First-principles data

Crystal  Symmetry  Theory  Result
C$_{30}$H$_{24}$O$_{4}$P$_{2}$  No. 2  r2SCAN+rVV10  effective mass of electrons 15.00 m_0
EuMoO4  I41/a  r²SCAN  C16 -19.2 GPa
GdEr$_{4}$Al$_{15}$  No. 166  r²SCAN  Bader volume averaged over Gd sites 18.3 Å3; Bader volume averaged over Er sites 16.4 Å3; Bader volume averaged over Al sites 19.5 Å3
ScRuGa$_{3}$  No. 221  r²SCAN  principal EFG component V$_{zz}$ at the Sc site 3.73 ×10²¹ V/m²; Sc-site field-gradient asymmetry parameter 0.00; abs(C$_{Q}$) for Sc 19.8 MHz; highest pure quadrupole resonance frequency of scandium 4.25 MHz; principal EFG component V$_{zz}$ at the Ru site 1.70 ×10²¹ V/m²; Ru-site field-gradient asymmetry parameter 0.00
BaPd$_{2}$Zn$_{3}$  No. 63  r²SCAN  hyperbolic bandwidth 0.00 eV; average interband ε₂ between 800 and 2500 nm 42
Cs$_{2}$PrBiS$_{4}$  No. 10  r2SCAN+rVV10 shifted to the HSE06 gap  n (λ = 589 nm, E nearly ⊥ ab) 2.49; index of refraction at 589 nm along a principal axis tilted 4° from a 2.68; refractive index at 589 nm for light polarized along b 2.72
Cs$_{4}$AgAuF  No. 11  r²SCAN  Cs–F nearest-neighbor distance 2.76 Å; Cs–Au nearest-neighbor distance 3.61 Å; Cs–Ag nearest-neighbor distance 3.90 Å
Mg$_{3}$CrBr$_{8}$  No. 12  r2SCAN+U+rVV10  in-plane electron effective mass 3.5 m_0; electron DOS effective mass 3.6 m_0; effective density of states in the conduction band at 300 K 1.7e+20 cm⁻³; spacing of the two lowest conduction bands in the spin channel of the CBM 2.18 eV; valence-band density-of-states effective mass 15 m_0; valence band effective density of states N$_{v}$ at 300 K 1.4e+21 cm⁻³
CeIrPtSi2  P4/nmm  r²SCAN  calculated E$_{gap}$ with SO coupling 0.00 eV
V$_{5}$FeSi$_{2}$  No. 115  r²SCAN  DOS at E$_{F}$ 0.52 per eV per atom
Ba$_{3}$Ag$_{4}$Ge$_{4}$  No. 71  r²SCAN  Ba 5p orbital occupancy per atom 6.0; normalized first moment of the occupied Ba 5p projected density of states about E$_{F}$ -13.56 eV; Ag 4d orbital occupancy per atom 9.8; normalized first moment of the occupied Ag 4d projected density of states about E$_{F}$ -4.91 eV; Ge 4s orbital occupancy per atom 1.6; normalized first moment of the occupied Ge 4s projected density of states about E$_{F}$ -8.19 eV
CsGdMo$_{2}$O$_{8}$  No. 13  r²SCAN  Mo 4d orbital occupancy per atom 3.4; centroid of the occupied Mo 4d PDOS (E$_{VBM}$ = 0) -3.70 eV; O 2p orbital occupancy per atom 4.8; centroid of the occupied O 2p PDOS (E$_{VBM}$ = 0) -1.98 eV